First-principles data

Within r2SCAN-L, Y3Ru2Au in P4/mmm (uniaxial [100] strain of -1.5%) is found to have a density of states within about 0.2 eV of the Fermi level of 0.491 states/eV per atom, an energy relative to the unstrained cell of 1.994 meV/atom and a uniaxial stress, positive in tension of -2.069 GPa.
Within hybrid DFT (HSE06), AuSn2 in R-3m ([11-20]–[0001] shear strain: +1.5%) is found to have a density of states within about 0.2 eV of the Fermi level of 0.479 states/eV per atom and a mean Fermi velocity of 10.49 10⁵ m/s.
Cu6ZnGe in P-6m2 was studied in DFT (LDA), where its density of states within about 0.2 eV of the Fermi level equals 0.287 states/eV per atom.
Pt3Al in Pm-3m (uniaxial [111] strain of -0.75%) was studied in DFT (PBEsol), where its density of states within about 0.2 eV of the Fermi level equals 0.651 states/eV per atom, its mean Fermi velocity equals 3.878 10⁵ m/s, its energy relative to the unstrained cell equals 0.859 meV/atom and its uniaxial stress, positive in tension equals -2.553 GPa.
HfAg3S4 in P-43m was studied in HISS, where its density of states within about 0.2 eV of the Fermi level equals 0.595 states/eV per atom, its shear modulus (Hill average) equals 9.68 GPa, its Young's modulus (Hill average) equals 25.37 GPa, its elastic constant C11 equals 47.93 GPa, its elastic constant C12 equals 9.55 GPa and its elastic constant C44 equals 5.89 GPa.
Within DFT (PBEsol), RuPdSi in F-43m is found to have a density of states within about 0.2 eV of the Fermi level of 0.679 states/eV per atom, a mean Fermi velocity of 5.229 10⁵ m/s, a shear modulus (Hill average) of 67.75 GPa, a Young's modulus (Hill average) of 183.8 GPa, an elastic constant C11 of 387.3 GPa and an elastic constant C12 of 126.9 GPa.
Within vdW-DF-cx, dimanganese nitride in P6_3/mmc (+3.6% biaxial strain parallel to (0001)) is found to have a density of states within about 0.2 eV of the Fermi level of 0.783 states/eV per atom, an energy relative to the unstrained cell of 41.80 meV/atom and a mean in-plane stress, positive in tension of 20.76 GPa.
Within WC, AuCu3Hg4 in P4/mmm is found to have a density of states within about 0.2 eV of the Fermi level of 0.270 states/eV per atom.
Within hybrid DFT (HSE06), CsCl-type TiRu ([001]–[110] shear strain: +4.5%) is found to have a density of states within about 0.2 eV of the Fermi level of 0.162 states/eV per atom, a mean Fermi velocity of 8.235 10⁵ m/s, an energy relative to the unstrained cell of 10.04 meV/atom and a shear stress of 5.085 GPa.
ZrTiPd in P4/nmm (-0.8% biaxial strain parallel to (001)) was studied in PBEsol+SOC, where its density of states within about 0.2 eV of the Fermi level equals 0.926 states/eV per atom.
Within DFT (r2SCAN), CdGdPtGe2 in I-4m2 is found to have a density of states within about 0.2 eV of the Fermi level of 0.225 states/eV per atom, a spin polarisation near the Fermi level of -13.73 %, a shear modulus (Hill average) of 43.14 GPa, a Young's modulus (Hill average) of 114.0 GPa, an elastic constant C11 of 157.2 GPa and an elastic constant C12 of 72.46 GPa.
Within DFT (r2SCAN), WNiIrRh in I-4m2 is found to have a density of states within about 0.2 eV of the Fermi level of 0.855 states/eV per atom and a mean Fermi velocity of 3.407 10⁵ m/s.
Sc2Ge in P4/nmm (on the lattice of Ti2Ge) was studied in HSE12s, where its density of states within about 0.2 eV of the Fermi level equals 0.326 states/eV per atom.
Ti2TaNbGe2 in P-4m2 (keeping the Sc2TaNbGe2 lattice) was studied in HISS+SOC, where its density of states within about 0.2 eV of the Fermi level equals 0.550 states/eV per atom.
Hf4BN3 in Pm-3m was studied in SCAN, where its density of states within about 0.2 eV of the Fermi level equals 0.263 states/eV per atom.
V3Mo3Pd2 in R32 was studied in DFT (r2SCAN), where its density of states within about 0.2 eV of the Fermi level equals 1.264 states/eV per atom.
Within DFT (r2SCAN), Ag2CdVTe4 in I-42m (uniaxial [001] strain of -1%) is found to have a density of states within about 0.2 eV of the Fermi level of 0.401 states/eV per atom, a spin polarisation near the Fermi level of 81.93 %, a largest spin moment on one atom of 1.622 μB, an energy relative to the unstrained cell of 0.161 meV/atom and a uniaxial stress, positive in tension of -0.158 GPa.
VPd2Cu in P4/mmm was studied in DFT (PBEsol), where its density of states within about 0.2 eV of the Fermi level equals 0.844 states/eV per atom, its mean Fermi velocity equals 3.595 10⁵ m/s, its shear modulus (Hill average) equals 79.05 GPa, its Young's modulus (Hill average) equals 209.5 GPa, its elastic constant C11 equals 317.0 GPa and its elastic constant C12 equals 127.7 GPa.
PdAl in Pm-3m (keeping the PdCu lattice) was studied in sX-LDA, where its density of states within about 0.2 eV of the Fermi level equals 0.229 states/eV per atom and its mean Fermi velocity equals 14.19 10⁵ m/s.
Within DFT (r2SCAN), LaIrZn in P-6m2 (uniaxial [1-100] strain of +1.6%) is found to have a density of states within about 0.2 eV of the Fermi level of 0.460 states/eV per atom, a mean Fermi velocity of 4.348 10⁵ m/s, an energy relative to the unstrained cell of -0.035 meV/atom and a uniaxial stress, positive in tension of -0.271 GPa.
Ti2ZnGe3 in Amm2 was studied in LDA (VWN), where its density of states within about 0.2 eV of the Fermi level equals 0.520 states/eV per atom.
Within DFT (LDA), Au2InBS4 in I-4 is found to have a density of states within about 0.2 eV of the Fermi level of 0.070 states/eV per atom.
Within WC, FePtCoNi5 in P4/mmm is found to have a density of states within about 0.2 eV of the Fermi level of 1.162 states/eV per atom, a spin polarisation near the Fermi level of -65.56 % and a largest spin moment on one atom of 2.844 μB.
AgB in P-3m1 (keeping the PtB lattice) was studied in TM, where its density of states within about 0.2 eV of the Fermi level equals 0.381 states/eV per atom and its mean Fermi velocity equals 6.962 10⁵ m/s.